Computed values

tetragonal ZnAgZr₄ (P4/mmm), V(Zr) (q = 0) defect (13-fold site), 24-atom cell, chemical potentials of the pure elements by BEEF-vdW (remark: doubtful: it includes the strain energy of another functional's geometry) => defect formation energy 2.16 eV
orthorhombic Ti₂Zr₂HfN₅ (Immm), Ti(Zr) (q = 0) defect, 50-atom cell, chemical potentials of the pure elements by MACE-MPA-0 (machine-learned potential) => defect formation energy -0.01 eV
Fe4CoAl (P4/mmm), neutral Fe vacancy (14-fold site), 24-atom cell, from the pure elements by r2SCAN+rVV10 => defect formation energy 1.22 eV
tetragonal TaTiHf₂N (P4/mmm), V(Ta) (q = 0) defect, 40-atom cell, chemical potentials of the pure elements by r²SCAN => defect formation energy 1.87 eV
tetragonal Ca₅Ba₄ (I4/mmm), V(Ca) (q = 0) defect (next to 6 Ba and 6 Ca), in the calcium-rich limit, using a cell of 27 atoms by r²SCAN => defect formation energy 0.91 eV
rhombohedral CoCr₃Nb₂ (R3̄m), V(Nb) (q = 0) defect, 24-atom cell, chemical potentials of the pure elements by TM (remark: doubtful: it includes the strain energy of another functional's geometry) => defect formation energy 4.03 eV
Co3Cu2 (Cm), neutral N interstitial, 30-atom cell, Cu-rich by PBEsol => defect formation energy -0.04 eV
monoclinic Al₅NbTi₄ (Cm), V(Ti) (q = 0) defect (next to 9 Al and 3 Ti), 30-atom cell, chemical potentials of the pure elements by PET-MAD-S 1.6 (machine-learned potential) => defect formation energy 1.89 eV
tetragonal Co₃Ru₃WTi (P4̄m2), Co(Ru) (q = 0) defect (next to 6 Co, 2 Ru, 2 Ti and 2 W), 32-atom cell, chemical potentials of the pure elements by MACE-MPA-0 (machine-learned potential) => defect formation energy 0.04 eV
orthorhombic AlIn₅ (Fmmm), V(In) (q = 0) defect (10-fold site), in the indium-rich limit, using a cell of 24 atoms by HSE06 (remark: doubtful: it includes the strain energy of another functional's geometry) => defect formation energy 0.18 eV
monoclinic AlSbSe₄ (C2/m), Alᵢ (q = 0) defect, 36-atom cell, chemical potentials of the pure elements by rVV10 (remark: doubtful: it relaxed to a cell whose proportions differ from the given one's by over 8%) => defect formation energy -2.19 eV
monoclinic GeSiO₄ (Pc), V(O) (q = 0) defect (site 4 of 4), 24-atom cell, chemical potentials of the pure elements by SevenNet-0+D3(BJ) (machine-learned potential) => defect formation energy 3.42 eV
HfTaNbC3 (P4mm), neutral C vacancy (next to 4 Nb and 2 Ta), 48-atom cell, from the pure elements by r²SCAN => defect formation energy 0.47 eV
CsH5P2O8 (P-1), neutral O vacancy (site 8 of 8), 32-atom cell, from the pure elements by r²SCAN => defect formation energy 3.22 eV
trigonal Zr₆CN (P3̄1c), V(N) (q = 0) defect, 32-atom cell, chemical potentials of the pure elements by PBEsol => defect formation energy 4.17 eV
ilmenite-type sodium manganese trichloride, Clᵢ (q = 0) defect, 30-atom cell, chemical potentials of the pure elements by HSE06 (remark: doubtful: it includes the strain energy of another functional's geometry) => defect formation energy 1.68 eV